Calculations on Sr2Rh2GeSi (space group P4mm) with HSE06 hybrid DFT yield an electronic density of states near the Fermi level (within about 0.4 eV) of 0.417 states/eV per atom.